We ran DFT-r2SCAN on the (010) HfPt₃Pd₄ surface (Immm, no. 71) (8.0 Å thick film) and found that its work function Φ is 4.86 eV.

We ran PBEsol+SOC on a (0001)-oriented film of Fe₇Ni₂ (around 7 Å thick, {111} surface in the parent cubic setting) and found that its electronic DOS in a window of about ±0.2 eV centered on the Fermi energy is 1.345 states/eV per atom, its highest spin moment of any atom is 2.783 μB and its maximum absolute local orbital moment is 0.080 μB.

When the (100) YScIn₂N₄ surface (I-4m2, no. 119) (9.4 Å thick film) is calculated with DFT-HSE06, the electron affinity χ is 2.49 eV.

When HfPdCuGa (F-43m, no. 216) is calculated with DFT-HSE06 (remark: doubtful: it includes the strain energy of another functional's geometry), the formation energy is -0.61 eV atom⁻¹.

We ran rev-vdW-DF2 on substitutional In on the Ti site in TiPtS₄ (P-3m1, no. 164) (substitution level 1/4) and found that its electronic DOS in a window of about ±0.4 eV centered on the Fermi energy is 0.223 states/eV per atom.

When substitutional Li on the Mn site in orthorhombic MnAl₆ (substitution level 1/4) is calculated with DFT-PBEsol, the substitution energy E_sub is 1.91 eV.

When a (110)-oriented film of NbRh₂Al₃ (~8 Å thick, indexed on the ordered crystal's axes) is calculated with DFT-r2SCAN, the electronic DOS in a window of about ±0.2 eV centered on the Fermi energy is 0.609 states/eV per atom.

We ran DFT-PBEsol on MnAu6CdAg (Cm) and found that its electronic DOS in a window of about ±0.4 eV centered on the Fermi energy is 0.310 states/eV per atom, its spin polarisation in the vicinity of the Fermi level is -9.97 %, its highest spin moment of any atom is 4.049 μB and its E_mix (ref. MnAu₆Ag₂ and MnAu₆Cd₂, both C2/m) is -9.478 meV/atom.

When ZrTi₂Co₂Si₃ (Cmcm, no. 63) is calculated with HSE12s, the mean atomic volume is 13.8 Å³/atom.

When Sr₃As₂P (P-62m, no. 189) is calculated with DFT-r2SCAN, the formation energy is -1.28 eV atom⁻¹.

We ran DFT-r2SCAN on substitutional Ni on the Pt site (site 1 of 2) in D022 VPt₃ (substitution level 1/24) (remark: doubtful) and found that its substitution energy E_sub is 0.15 eV.

When the (010) surface of MgBeSe2 (Cm) (5.8 Å film) is calculated with HISS (remark: doubtful: it includes the strain energy of another functional's geometry), the surface energy is 0.49 J/m².